{"compound": "Cs₂PbBr₄(100) surface", "space_group": "No. 12", "system": "film 12.5 angstroms in thickness", "method": "HSE06", "ionisation energy [eV]": 5.97}
{"compound": "Ba₂Cu₂O₃(100) surface", "space_group": "No. 12", "system": "film 19.4 angstroms in thickness", "method": "r²SCAN+D4", "ionisation energy [eV]": 3.46}
{"compound": "Ca₂AlTaO₆(010) surface", "space_group": "No. 14", "system": "film 10.8 angstroms in thickness", "method": "rev-vdW-DF2", "ionisation energy [eV]": 6.10}
{"compound": "Al₂Te₅", "space_group": "No. 12", "system": "sheet, 1L", "method": "rVV10", "ionisation energy [eV]": 5.05}
{"compound": "Bi2SSe2", "system": "neutral Se vacancy (6-fold site) in a sheet, 35-atom cell", "method": "WC", "remark": "doubtful", "ionisation energy [eV]": 5.61}
{"compound": "InAlSe₂(100) surface", "space_group": "No. 140", "system": "film 4.1 angstroms in thickness", "method": "SG4", "ionisation energy [eV]": 5.18}
{"compound": "CdSnSb₂", "system": "(110) film, about 14 Å thick, with phosphorus in place of the outermost antimony", "method": "HSE06", "ionisation energy [eV]": 4.97}
{"compound": "Cd₃STe₂(112̄0) surface", "space_group": "No. 156", "system": "film 11.1 angstroms in thickness", "method": "WC", "ionisation energy [eV]": 5.30}
{"compound": "RbCuO₂(100) surface", "space_group": "No. 63", "system": "film 7.3 angstroms in thickness", "method": "LDA", "ionisation energy [eV]": 3.90}
{"compound": "WTe₂", "space_group": "No. 187", "system": "sheet, layer count 3", "method": "GAM", "ionisation energy [eV]": 4.43}
{"compound": "Sc₂CrF₈(110) surface", "space_group": "No. 12", "system": "film 10.2 angstroms in thickness", "method": "PBEsol", "ionisation energy [eV]": 5.27}
{"compound": "Cs₂HgClBr₃(100) surface", "space_group": "No. 71", "system": "film 10.9 angstroms in thickness", "method": "HISS+SOC", "ionisation energy [eV]": 6.10}
{"compound": "Ga₂AlBAs₄(010) surface", "space_group": "No. 8", "system": "film 5.7 angstroms in thickness", "method": "r2SCAN", "ionisation energy [eV]": 5.33}
{"compound": "KAs(001) surface", "space_group": "No. 19", "system": "film 17.3 angstroms in thickness", "method": "HSE06", "ionisation energy [eV]": 2.20}
{"compound": "In4P3Sb", "system": "(11-20) film, about 11 Å thick ({110} on the underlying cubic axes), with As for the outermost Sb", "method": "r2SCAN", "ionisation energy [eV]": 5.10}
{"compound": "Ba4SSe3", "space_group": "R-3m", "system": "(11-20) surface, 4.6 Å film", "method": "r²SCAN+D4", "ionisation energy [eV]": 4.34}